Computed values

Al(CH3)3 on mono-F-terminated Si(100)-2×1 (one F per dimer atom), coverage 0.85 per nm², reacted: split into AlC2H6F (with F from the surface, on F) and CH3 (on Si), 1 Al-C bond opened by ωB97M-V//r2SCAN+rVV10 (remark: not checked against measurements; counts from the monomer, though the vapour can be largely dimers; other products may be lower) => reactive adsorption energy from the gas (negative if exothermic) -2.38 eV
zirconium at the Σ5 (210)[001] symmetric tilt grain boundary in fcc copper, 1 solute atom per 0.86 nm² by DFT (PBEsol) (remark: the same calculation in r2SCAN missed its lab check) => segregation energy from a substitutional site in bulk Cu (negative if bound) (most stable site) -1.08 eV
product complex of the gas-phase abstraction Mo(PhEt)2 + OH → Mo(cyclo[C(CHCH3)CHCHCHCHCH])(PhEt) + H2O, doublet; PhEt: ethylbenzene by ωB97M-V//ωB97X-D3(BJ) (remark: not checked against measurements) => enthalpy at 298 K relative to the separated reactants -151.1 kJ/mol
gas-phase reaction PH2(NEt2) → PH2 + NEt2 by a collision-limit estimate on ωB97M(2)//PBE0-D3(BJ) (remark: not checked against measurements) => log10 of an upper bound on the high-pressure rate constant in s⁻¹ (200 °C) -11.8, log10 of an upper bound on the high-pressure rate constant in s⁻¹ (300 °C) -6.4, log10 of an upper bound on the high-pressure rate constant in s⁻¹ (400 °C) -2.7
F on O's site in amorphous In-Ga-Zn oxide (In:Ga:Zn = 4:2:3), at an O site originally bonded to Ga at 1.83 Å, Zn at 2.03 Å, In at 2.18 Å, Fermi level at the conduction band minimum, against ½F2 and ½O2 by DFT (r2SCAN) (remark: a learned potential made the glass; not checked against measurements; one site in one model; in a larger cell the conduction band may take its electrons) => formation energy (charge -1) 1.15 eV
Cl⁻ production by DEA to gas-phase TiCl₃(OH) with TiCl₂(OH) as the neutral fragment by r2SCAN-D4//ωB97X-D3(BJ) (remark: not checked against measurements) => thermochemical threshold energy at 0 K 0.66 eV
half-Heusler MgCuBi by r2SCAN + Boltzmann transport with electron-phonon scattering (remark: this method missed its lab check on Hall coefficients for a constant mean free path) => ordinary weak-field Hall coefficient at 295 K (negative if electron-like) 1.34 ×10⁻¹⁰ m³/C, phonon-limited Hall mobility at 295 K 7.7 cm²/(V s)
gaseous As(OEt)3, name: triethoxyarsine by ωB97X-D3(BJ) => Hirshfeld charge on the As atom 0.43 e, least positive Hirshfeld charge on one ethoxo ligand -0.15 e, most positive Hirshfeld charge on one ethoxo ligand -0.13 e
tetragonal Hf₀.₅Zr₀.₅O₂:Ge (P42/nmc, Ge at 18.8% of cations), 0 GPa, Hf₁₃Zr₁₃Ge₆O₆₄ quasirandom supercell, single configuration by DFT (r2SCAN) (remark: not checked against measurements; the tetragonal cell is distorted, and is tetragonal only on average) => mean optical permittivity 4.71
ruthenium (P6₃/mmc), triangular Ru island of 6 atoms on the (0001) surface, 6×6 cell, unreconstructed, 1 ML high in bulk stacking, all edges B steps (triangular microfacets) by DFT (PBEsol) => lowering of its energy by relaxation 1.29 eV, mean bond length within the island 2.56 Å, mean height above the clean terrace 1.98 Å
amorphous In-Ga-Zn-O (In:Ga:Zn = 3:1:2), In atom (neighbours O at 2.02, 2.04, 2.05 and 2.08 Å; nearest metal Zn at 3.01 Å; 3.99 Å from the defect) at an O vacancy (charge +1; the missing O was bonded to 1 In, 2 Ga and 1 Zn; nearest metals In at 1.8 Å, Ga at 2.1 Å, Zn at 2.1 Å, Ga at 2.2 Å and In at 3.8 Å) by LAK on r2SCAN geometries (remark: not checked against measurements; a learned potential made the glass; it may ionize in a larger cell; the isotropic part lacks core polarization; this form is never the stable one in HSE06) => isotropic ¹¹⁵In hyperfine coupling 82.0 MHz, principal ¹¹⁵In hyperfine value (smallest in size) 80.0 MHz, principal ¹¹⁵In hyperfine value (middle in size) 80.0 MHz, principal ¹¹⁵In hyperfine value (largest in size) 85.0 MHz
ScSn2 (I41/amd), r2SCAN structure by LAK + Boltzmann transport with a constant relaxation time (remark: the same calculation in r2SCAN missed its lab check on Hall coefficients for a constant mean free path; so anisotropic that a polycrystal's value can lie far from the mean) => ordinary weak-field Hall coefficient at 295 K (negative if electron-like) (field along a) -1.88 ×10⁻¹⁰ m³/C, ordinary weak-field Hall coefficient at 295 K (negative if electron-like) (field along c) -0.666 ×10⁻¹⁰ m³/C, ordinary weak-field Hall coefficient at 295 K (negative if electron-like) (averaged over directions) -1.47 ×10⁻¹⁰ m³/C
5-layer stack of WSe2 in AbA CaC BcB CbC BaB stacking, anion positions in capital letters, lowest atomic plane first by r2SCAN+rVV10 (remark: not checked against measurements) => conduction band minimum relative to the vacuum above (at 0.53 of the way from Γ to K) -3.860 eV, share of the conduction band minimum on layer 1 from the bottom 3 %, share of the conduction band minimum on layer 2 from the bottom 15 %, share of the conduction band minimum on layer 3 from the bottom 39 %, share of the conduction band minimum on layer 4 from the bottom 34 %, share of the conduction band minimum on layer 5 from the bottom 9 %
gas-phase dissociative electron attachment e⁻ + Si(nPr)Cl3 → SiCl3 + nPr⁻ by r2SCAN-D4//ωB97X-D3(BJ) (remark: not checked against measurements) => thermochemical threshold energy at 0 K 3.74 eV
amorphous In-Ga-Zn-O (In:Ga:Zn = 5:1:3), In atom (bonded to 6 O; 3.91 Å from the defect) at an O vacancy holding one H (charge -1; as H on metal; the missing O was bonded to 2 In, 1 Ga and 1 Zn; nearest metals Ga at 2.0 Å, In at 2.2 Å, In at 2.2 Å, Zn at 2.3 Å and In at 3.4 Å) by HSE06 on r2SCAN geometries (remark: such values missed their lab check, which had only other elements; a learned potential made the glass; it may ionize in a larger cell; metals trap two of the electrons, and in HSE06 such forms are almost never as stable as charge +1) => quadrupole coupling C_Q of ¹¹⁵In -93 MHz
Ru–Os pair (neutral atoms, isolated), lowest electronic state found, relative to the separated-atom limit by scalar-relativistic Hartree-Fock (remark: not checked against measurements; lacks spin-orbit coupling, which matters here) => interaction energy (1.8 Å apart) 6.655 eV, interaction energy (2 Å apart) 3.078 eV
indium phosphide (F4̄3m), vacancy on the P sublattice at the (110) antiphase domain boundary, with an in-plane translation away from the ideal structure, q = +1 by DFT (r2SCAN) (remark: not checked against measurements) => segregation energy (on the site nearest the fault plane, negative if bound) -0.613 eV
the aqueous cleavage of the Si-Ge bond of SiH2(GeH3)-GeH3 (a cluster model of SiGe) by F⁻ with NH4⁺, 3 further explicit waters, etchant at 1 mol/L, its parts already together, direct path with no adduct by ωB97M-V/C-PCM//B3LYP-D4 (remark: this method missed its lab check) => Gibbs energy of the reactant complex relative to the separated reactants (25 °C) 46.7 kJ/mol, Gibbs energy of the first intermediate relative to the separated reactants (with the bond broken and a new group on the center, 25 °C) 71.4 kJ/mol, Gibbs energy of the second intermediate relative to the separated reactants (with the bond broken and a new group on the center, 25 °C) 68.7 kJ/mol, Gibbs energy of the third transition state relative to the separated reactants (H transfer, 25 °C) 77.5 kJ/mol, Gibbs energy of the product complex relative to the separated reactants (25 °C) -15.3 kJ/mol
gaseous WCp2H2, name: bis(cyclopentadienyl)dihydridotungsten by binary-encounter-Bethe (BEB) theory on Hartree-Fock orbitals with an ωB97M-V threshold (remark: not checked against measurements; Hartree-Fock's electronic state may differ from DFT's) => total electron-impact ionization cross section at 50 eV 27.4 Å², total electron-impact ionization cross section at 70 eV 28.6 Å², total electron-impact ionization cross section at 100 eV 27.6 Å², total electron-impact ionization cross section at 200 eV 21.6 Å², total electron-impact ionization cross section at 500 eV 12.6 Å², total electron-impact ionization cross section at 1000 eV 7.59 Å²
amorphous In-Ga-Zn oxide (In:Ga:Zn = 4:1:1), O atom (bonded to 2 In, 1 Ga and 1 Zn; to 3 In and 1 Zn without the defect; 1.79 Å from the defect) at interstitial H (charge -1; as a hydroxyl; nearest metals In at 2.4 Å, Zn at 2.5 Å, In at 2.5 Å, In at 2.8 Å and In at 2.9 Å) by LAK on r2SCAN geometries (remark: such values missed their lab check; a learned potential made the glass; metals trap two of the electrons, and in HSE06 such forms are almost never as stable as charge +1; includes a lasting rearrangement of the glass) => quadrupole coupling C_Q of ¹⁷O -1.32 MHz
bare (001) surface of C54-TiSi₂, C atom (bonded to H and 2 C, and to Ti of the surface) of intact adsorbed HfCp(NMe2)3, θ = 0.64 nm⁻² by r2SCAN ΔSCF on r2SCAN+rVV10 geometries (remark: its lab check passed, but had no case like this; the thin slab distorts; the surface is metastable, as it has a lower form; partly dissociated, with a bond stretched by over 18%) => core-level C 1s binding energy (from the Fermi level, calibrated to one measured line) 284.23 eV
interfacial S in the Mo(110)/Al₂O₃(0001) coincidence interface (alpha polymorph of Al₂O₃, Al-terminated), 0.77 nm² of interface per solute atom, surface cell ratio 11:4, relative rotation 7.1°, residual Al₂O₃ strain 2.4% / -3.9% by RPBE (remark: the same calculation in r2SCAN missed its lab check; an idealized interface, with no sites tried inside the Al2O3; the cell's two interfaces act on each other across the thin layer) => Rice-Wang change in the work of separation per solute atom (negative if embrittling) (solute on the Mo fracture surface) -1.96 eV
Sn on Ga's site with added H near the interface of amorphous SiO2 on amorphous InGaZnO4 (model 2), 6.3 Å into the amorphous InGaZnO4 from interface 1 by HISS (remark: one site in one model; not checked against measurements) => passivation reaction energy (negative if exothermic) exchanging atoms with H2 molecules (Fermi level at mid-gap of amorphous InGaZnO4) -2.34 eV
SiMe3(NMe2) adsorbed on bare bixbyite In2O3(111), molecularly adsorbed at 0.56 per nm² by r2SCAN+rVV10 => shortest bond from adsorbate N to surface In 2.44 Å, largest change in Si-N bond length on adsorption 0.098 Å, largest change in C-N bond length on adsorption 0.030 Å, largest change in Si-C bond length on adsorption -0.011 Å
m-HfO₂ (011) slab in vacuum (P21/c, 5 cation layers), clean surface by r2SCAN+rVV10 (remark: not checked against measurements) => mean cation Bader charge in cation layer 1 (counted from the face with the higher vacuum level) 2.58 e, mean cation Bader charge in cation layer 2 (counted from the face with the higher vacuum level) 2.64 e, mean cation Bader charge in cation layer 3 (counted from the face with the higher vacuum level) 2.66 e, mean cation Bader charge in cation layer 4 (counted from the face with the higher vacuum level) 2.64 e, mean cation Bader charge in cation layer 5 (counted from the face with the higher vacuum level) 2.58 e
wurtzite AlN with 8.33% Sc on the cation sublattice, (0001) film, -1% biaxial strain, one Al₄₄Sc₄N₄₈ SQS, single-domain by DFT (PBEsol) (remark: not checked against measurements) => piezoelectric constant e33 1.59 C/m², piezoelectric constant e31 -0.72 C/m², piezoelectric constant e15 -0.39 C/m², piezoelectric constant e31,f of a clamped film -1.29 C/m²
an N dangling bond (backed by three Ga) near the interface of SiO2 on GaN(1-100), 0.7 Å into the GaN from interface 2, total charge 0, reaction: N• + H2 → N-H + H by LC-ωPBE (remark: one path at one site in one model; not checked against measurements) => forward barrier 0.30 eV, reverse barrier 0.83 eV, reaction energy (final less initial state) -0.53 eV
rutile-based superlattice of TiO₂ and GeO₂ layered parallel to the (001) plane, 3:3 cation layers per repeat, no external stress by HSE06 on r2SCAN+rVV10 geometries (remark: not checked against measurements) => energy relative to 0.5 rutile TiO2 + 0.5 rutile GeO2 97.2 meV per formula unit
ZrO₂:Er (Pca2₁, 6.25% cation-site substitution, 1.56% of O sites vacant for charge balance), 0 GPa, Zr₃₀Er₂O₆₃ quasirandom supercell, single configuration by DFT (PBEsol) (remark: not checked against measurements) => Hill bulk modulus 204 GPa, Hill shear modulus 95 GPa
initially bare β-Si3N4(10-10), after adsorbing 6.8 HCl per nm², reaction HCl(g) → HCl(surface, split or whole), 1.32 nm² cell by RPA@PBEsol//r2SCAN+rVV10 (remark: not checked against measurements; a rebuilt layer, which a real surface needn't reach) => mean reaction energy (from zero up to this coverage) -2.62 eV
[Co(OH)(H₂O)₅]²⁺(aq) ⇌ [Co(OH)₂(H₂O)₄]⁺(aq) + H⁺(aq) by ωB97M-V/SMD//B3LYP-D4 with 12 explicit outer waters (remark: this method missed its lab check; the method's mean absolute error on like measurements is 1.6 log units) => pKa at 25 °C 5.8, standard Gibbs energy of reaction at 25 °C 32.9 kJ/mol
the gas-phase dissociation Ta(NtBu)H⁻ → TaH⁻ + NtBu by ωB97M-V//ωB97X-D3(BJ) (remark: not checked against measurements) => dissociation energy at 0 K 6.09 eV